DFT results

## ordered MgPbS0.5Se0.5Te (P4mm)
rev-vdW-DF2 results
ΔEf: -0.68 eV atom⁻¹

## ordered Mg0.5Zn0.5 (R-3m)
PBE results
ΔEf: 0.00 eV atom⁻¹
experiment: MgZn (phase not stated): formation enthalpy -4 kcal/mol (298 K)